First-principles data

HSE06 on r2SCAN geometries predicts that an O atom (bonded to 2 In and 2 Zn; 3.43 Å from the defect) at an O vacancy (charge +2; the missing O was bonded to 2 In and 1 Zn; nearest metals In at 2.1 Å, Zn at 2.2 Å, In at 2.3 Å, Zn at 2.6 Å and Zn at 3.2 Å) in amorphous In-Zn oxide (In:Zn = 1:2) (remark: such values missed their lab check; a learned potential made the glass) has a quadrupole coupling C_Q of ¹⁷O of 1.00 MHz.